Simulation summary

With HSE06, we obtain for MnFe4Pt3Ni4 (Pmmm) (remark: doubtful: it relaxed to a cell whose proportions differ from the given one's by over 8%) a calculated band gap of 0.0 eV. With r²SCAN, we obtain for Ba4PbSeI2 (P2/m) ((001) in-plane biaxial strain of -4.5%) a volume per atom of 42 Å^3/atom. With BEEF-vdW, we obtain for RePt2SSe5 (P3m1) (remark: doubtful: it relaxed to a cell whose proportions differ from the given one's by over 8%) a volume per atom of 23 Å^3/atom. With r²SCAN, we obtain for AgSnBi2Te4 (P2/m) (at 4 gigapascals) a volume per atom of 29 Å^3/atom. With SG4, we obtain for C4H12F4O2Te2Pb2 (P-1) (at 4.5 gigapascals) a hole effective mass mh* harmonically averaged over directions of 1.668 m₀. With LDA (VWN), we obtain for Ti3Cu4 (I4/mmm) ((001) in-plane biaxial strain of +2.4%) an electronic DOS in a window of about ±0.2 eV centered on the Fermi energy of 0.621 states/eV per atom. Calculations on AgZn5 (I4/mcm) with PBEsol (remark: without LO-TO splitting) yield a highest-frequency Γ mode without LO–TO splitting of 266 cm^-1. With rMS-RPBEl, we obtain for NaCaTiBiO6 (F-43m) a ΔEf of -1.9 eV atom⁻¹. With PBEsol, we obtain for lanthanum ferrite (Pm-3m) (lattice fixed to that of LaAlO3) an electronic DOS in a window of about ±0.2 eV centered on the Fermi energy of 0.504 states/eV per atom, a spin polarization near EF of -67.23 % and a maximum atom-resolved spin moment of 2.257 μB. In the lab, unstrained LaFeO3 (orthorhombic perovskite, Pnma) shows an ordered moment of 4.4 μB (for Fe, neutron diffraction). Calculations on Pb2HgZn2Te5 (R3m) with AK13 yield a hole effective mass mh* harmonically averaged over directions of 0.685 m₀. Calculations on Ba3Bi4O9 (R32) with HSE06 yield a calculated band gap of 2.3 eV. With LDA, we obtain for PuRh3 (Pm-3m) ((111) in-plane biaxial strain of +3.6%) an electronic DOS in a window of about ±0.2 eV centered on the Fermi energy of 4.068 states/eV per atom, an average band velocity magnitude at EF of 0.955 10⁵ m/s, an energy relative to the unstrained structure of 34.16 meV per atom and an average in-plane normal stress (+ tensile, − compressive) of 9.562 GPa. With LAK, we obtain for Cs2AgGeBr5Cl (I4mm) (lattice fixed to that of Cs2AgPbBr5Cl) an electronic DOS in a window of about ±0.2 eV centered on the Fermi energy of 0.169 states/eV per atom. With r²SCAN, we obtain for Ti4AgAl5 (P4/mmm) (+2.4% uniaxial strain along [001], other dimensions held) a reflectance at 589 nm of 51.16 %, a refractive index at a wavelength of 589 nm of 3.110, an imaginary part of the refractive index at 589 nm of 2.929, a refractive index at a wavelength of 193 nm of 1.382 and an imaginary part of the refractive index at 193 nm of 2.642. Calculations on VPd4Au3 (Fmmm) (-1% biaxial strain in the (001) plane) with r²SCAN (remark: doubtful: the cells may be in different spin or electronic states, so their differences needn't come from the stated change) yield a strain along the (001) plane normal of 1.408 %. Calculations on lanthanum gadolinium oxide (P2/c) with HISS yield an effective mass of electrons of 1.02 m₀.